When an As-on-S substitution (As_S) (next to 3 Pt) in Pt2S2Se4Zr (P3m1, No. 156) (12.5% As) is calculated with OFR2, the density of states within about 0.4 eV of the Fermi energy is 0.160 states/eV per atom.

When a Lu-on-Pd substitution (Lu_Pd) in PdTa (P4/nmm, No. 129) (1 in 16) is calculated with hybrid DFT (HSE06), the density of states within about 0.4 eV of the Fermi energy is 0.510 states/eV per atom.

When a two-dimensional structure of ordered PdTeSe0.5S0.5 is calculated with optB88-vdW, the density of states within about 0.4 eV of the Fermi energy is 0.442 states/eV per atom.

When a Sb-on-Ir substitution (Sb_Ir) (next to 3 Ir and 7 Si) in Ir4Si5 (P21/m, No. 11) (1 in 16) is calculated with DFT (r2SCAN), the density of states within about 0.4 eV of the Fermi energy is 0.186 states/eV per atom.

We ran DFT (PBEsol) on a Fe-on-In substitution (Fe_In) in rock salt InTe (1 in 16) and found that its density of states within about 0.4 eV of the Fermi energy is 0.457 states/eV per atom, its DOS spin polarization near E_F is -9.92 %, its M_tot per cell is 2.403 μ_B and its largest single-site spin moment (m_max) is 2.661 μ_B.

We ran DFT (PBEsol) on an Y-on-Ba substitution (Y_Ba) in AgAuBaMg2 (I4mm, No. 107) (1 in 5) and found that its density of states within about 0.4 eV of the Fermi energy is 0.538 states/eV per atom.

When a neutral vacant Si site (Vac_Si) (next to 1 Mo, 5 Si and 4 Ti) in Mo2Si8TiW (P4/mmm, No. 123) (48-atom cell) is calculated with optB88-vdW, the density of states within about 0.4 eV of the Fermi energy is 0.301 states/eV per atom.

We ran DFT (r2SCAN) on CN2O3Ti12 (Cmm2, No. 35) and found that its density of states within about 0.4 eV of the Fermi energy is 0.517 states/eV per atom.

When a neutral vacant Ta site (Vac_Ta) in Be17Ta2 (R-3m, No. 166) (38-atom cell) is calculated with HISS, the density of states within about 0.4 eV of the Fermi energy is 0.143 states/eV per atom.

When a Cu-on-Au substitution (Cu_Au) (14-fold site) in Au8CaNi4 (C2/m, No. 12) (1 in 16) is calculated with DFT (PBEsol), the density of states within about 0.4 eV of the Fermi energy is 0.750 states/eV per atom.

When Pd substituting for Pt in SrPt2Cd4 (P42/mnm) (1 in 8) is calculated with HISS, the density of states within about 0.4 eV of the Fermi energy is 0.299 states/eV per atom.

When Sc substituting for Sn in Cu3Sn (P63/mmc) (1 in 6) is calculated with DFT (PBEsol), the density of states within about 0.4 eV of the Fermi energy is 0.314 states/eV per atom.

When Li substituting for Cu in Sr2Pt4CuAl3 (P-4m2) (1 in 4) is calculated with DFT (r2SCAN), the density of states within about 0.4 eV of the Fermi energy is 0.420 states/eV per atom.

We ran vdW-DF-cx on a neutral vacant Nb site (Vac_Nb) (next to 1 C and 5 N) in CN2Nb3 (Cmc21, No. 36) (24-atom cell) and found that its density of states within about 0.4 eV of the Fermi energy is 0.352 states/eV per atom.

We ran r2SCAN+SOC on a Ga-on-Mo substitution (Ga_Mo) in Cr3Si-type Mo3Pt (1 in 24) and found that its density of states within about 0.4 eV of the Fermi energy is 0.923 states/eV per atom.

When a C-on-B substitution (C_B) in BFeNi (Pnma, No. 62) (1 in 8) is calculated with hybrid DFT (HSE06), the density of states within about 0.4 eV of the Fermi energy is 0.217 states/eV per atom, the DOS spin polarization near E_F is -32.05 %, the M_tot per cell is 24.21 μ_B and the largest single-site spin moment (m_max) is 3.157 μ_B.

We ran DFT (PBEsol) on a Ga-on-Sn substitution (Ga_Sn) (site 2 of 4) in Ge5Si3Sn4 (Cm, No. 8) (25% Ga) and found that its density of states within about 0.4 eV of the Fermi energy is 0.195 states/eV per atom.

When B4Co3Fe (Pm, No. 6) is calculated with DFT (PBEsol), the density of states within about 0.4 eV of the Fermi energy is 0.658 states/eV per atom, the DOS spin polarization near E_F is -27.19 % and the largest single-site spin moment (m_max) is 0.810 μ_B.

We ran hybrid DFT (HSE06) on Fe4Ge2Sc3Si2 (Immm, No. 71) (remark: not the ground state) and found that its density of states within about 0.4 eV of the Fermi energy is 0.327 states/eV per atom, its DOS spin polarization near E_F is -21.18 % and its largest single-site spin moment (m_max) is 2.976 μ_B.

We ran rVV10 on Se substituting for Te (5-fold site) in TaCoTe2 (P21/c) (1 in 16) and found that its density of states within about 0.4 eV of the Fermi energy is 0.765 states/eV per atom.

When a Hg-on-In substitution (Hg_In) (site 3 of 3) in AuBa2Ge3In4 (P-4m2, No. 115) (25% Hg) is calculated with DFT (PBEsol), the density of states within about 0.4 eV of the Fermi energy is 0.416 states/eV per atom.

We ran MS1 on Mg4Pd2Sn5 (P2/m, No. 10) and found that its density of states within about 0.4 eV of the Fermi energy is 0.381 states/eV per atom.

We ran HSE03 on ordered Ti2CS0.5Se0.5 (P-6m2, No. 187) and found that its density of states within about 0.4 eV of the Fermi energy is 0.254 states/eV per atom.

When a Sn-on-Pb substitution (Sn_Pb) in Cl6CrCs2Pb (I4/m, No. 87) (1 in 4) is calculated with hybrid DFT (HSE06), the density of states within about 0.4 eV of the Fermi energy is 0.004 states/eV per atom, the M_tot per cell is 16 μ_B and the largest single-site spin moment (m_max) is 3.572 μ_B.